DFT results

orthorhombic ordered YGe0.5Si0.5 (Amm2) / r2SCAN / calculated E_gap: 0.0 eV
monoclinic PdTa2S6 (C2/m) / r2SCAN+rVV10 / imaginary part of the interband dielectric function at 3 eV: 8.9 / imaginary part of the interband dielectric function at 5 eV: 9.9